HSE06+D3(BJ) gives orthorhombic CI3F (space group Pnma) (external pressure of 3 GPa) a computed minimum direct band gap of 2.650 eV. LAK gives Cs2KRbMg2Cd2Sb4 (space group Fmm2) (+2.4% uniaxial strain along [100]) a CBM effective mass of 0.19 m₀. PET-MAD-S 1.6 (machine-learned potential) gives ZrNi2In5 (space group I4/mmm) (+1.5% biaxial strain in the (001) plane) a cell volume per atom of 19.0 Å3/atom. r2SCAN predicts that tetragonal MnPtCu2 (space group P4/mmm) (external pressure of 5 GPa) has a computed bandgap of 0.00 eV. PBEsol+DMFT predicts that a sheet of SnMoS4 has a highest long-lived on-site d-electron moment in the paramagnetic (PM) phase of 0.089 μ_B and a largest instantaneous d-shell magnetic moment of 1.769 μ_B. PET-OMat-S (machine-learned potential) gives tetragonal Sn13C (space group I-4m2) (remark: without LO-TO splitting) a highest-frequency Γ mode without LO–TO splitting of 307 cm-1. r2SCAN predicts that monoclinic MgGa2Se2S2 (space group C2) has a cell volume per atom of 23.6 Å3/atom. PBEsol gives tetragonal Ni5Ag4 (space group I4/mmm) (with the lattice vectors of Pd5Ag4) an optical reflectance for 589 nm light of 58.36 %, a n(589 nm) of 2.081, an extinction coefficient k at 589 nm of 3.240, a n(193 nm) of 1.040 and an extinction coefficient k at 193 nm of 1.532. PET-OMat-S (machine-learned potential) predicts that tetragonal Sc2OsNi (space group P4/mmm) (remark: without LO-TO splitting) has a highest-frequency Γ mode without LO–TO splitting of 310 cm-1. r2SCAN gives PbHg2Te3 (space group P-3m1) a cell volume per atom of 30.2 Å3/atom. PET-OMat-S (machine-learned potential) gives tetragonal ZrTaRu2 (space group P4/mmm) (ε = +2.4% along [100], all other strain components zero) an E_strain of 9.021 meV atom⁻¹ and an applied uniaxial stress (σ > 0 for tension) of 6.958 GPa. r2SCAN gives rhombohedral Ru5CoNi (space group R3m) (with the lattice vectors of Fe5CoNi) a DOS near EF (about ±0.2 eV) of 1.178 states/eV per atom. HSE06+D3(BJ) gives monoclinic C18H8N4Te2 (space group C2/m) a cell volume per atom of 10.8 Å3/atom. LDA predicts that Ca2FeO3Cl (space group P4/nmm) (+2% biaxial strain in the (001) plane) has a magnetic moment per atom of 0.66 μB/atom. HSE06 predicts that tetragonal Be2CuInTe4 (space group I-42m) has a computed bandgap of 1.60 eV. BEEF-vdW predicts that rhombohedral SnBiAs2 (space group R3m) has a heat of formation of 0.06 eV per atom.